First-principles data

At the DFT-LDA level, ZrTe2 (zirconium telluride) (space group P-3m1) (at a (0001) biaxial strain of -0.75%) shows a density of electronic states g(E) within roughly 0.4 eV on either side of the Fermi level of 0.345 states/eV per atom. At the DFT (PBE) level, the (11-20) Sn3CGe2 surface (space group P3m1) (4.1 Å thick film) shows an electron affinity of 4.0 eV.